amorphous AlYO3 on GaN was studied in dielectric-dependent PBE0 (remark: a learned potential made the glass), where its calculated band gap of the dielectric equals 6.42 eV.
amorphous Y0.6Si0.4O1.7 on GaN was studied in dielectric-dependent PBE0 (remark: a learned potential made the glass), where its calculated band gap of the dielectric equals 6.91 eV.
Within dielectric-dependent PBE0, GaN with a BeO overlayer (remark: a learned potential made the glass) is found to have a calculated band gap of the dielectric of 8.34 eV.
Within dielectric-dependent PBE0, GaN with a Si₂Ta₂O₉ overlayer (remark: a learned potential made the glass) is found to have a calculated band gap of the dielectric of 6.76 eV.
Within dielectric-dependent PBE0, amorphous Hf2Sc2O7 on GaN (remark: a learned potential made the glass) is found to have a calculated band gap of the dielectric of 6.08 eV.
amorphous Si0.7P0.3O2.15 on GaN was studied in dielectric-dependent PBE0 (remark: a learned potential made the glass), where its calculated band gap of the dielectric equals 9.37 eV.
Within dielectric-dependent PBE0, GaN with a Si₀.₆Al₀.₄O₁.₅₄N₀.₁₇ overlayer (remark: a learned potential made the glass) is found to have a calculated band gap of the dielectric of 7.86 eV.
Within dielectric-dependent PBE0, GaN with a Si₂Y₂O₇ overlayer (remark: a learned potential made the glass) is found to have a calculated band gap of the dielectric of 7.29 eV.
4H-SiC with an Al₀.₆Zr₀.₄O₁.₇ overlayer was studied in dielectric-dependent PBE0 (remark: a learned potential made the glass), where its calculated band gap of the dielectric equals 6.64 eV.
GaN with an Al₂Mg₂O₅ overlayer was studied in dielectric-dependent PBE0 (remark: a learned potential made the glass), where its calculated band gap of the dielectric equals 6.59 eV.
Within dielectric-dependent PBE0, GaN with a Hf₂La₂O₇ overlayer (remark: a learned potential made the glass) is found to have a calculated band gap of the dielectric of 5.77 eV.
4H-SiC with a Ba₀.₆Si₀.₄O₁.₀₂N₀.₂₅ overlayer was studied in dielectric-dependent PBE0 (remark: a learned potential made the glass), where its calculated band gap of the dielectric equals 4.36 eV.
Within dielectric-dependent PBE0, 4H-SiC with an Al₀.₉In₀.₁O₀.₉₁N₀.₃₉ overlayer (remark: a learned potential made the glass) is found to have a calculated band gap of the dielectric of 4.50 eV.
4H-SiC with a TaYO₄ overlayer was studied in dielectric-dependent PBE0 (remark: a learned potential made the glass), where its calculated band gap of the dielectric equals 5.93 eV.
amorphous Sc0.8Al0.2O0.91N0.39 on 4H-SiC was studied in dielectric-dependent PBE0 (remark: a learned potential made the glass), where its calculated band gap of the dielectric equals 4.34 eV.
Within dielectric-dependent PBE0, GaN with a P₀.₇La₀.₃O₂.₂ overlayer (remark: a learned potential made the glass) is found to have a calculated band gap of the dielectric of 8.75 eV.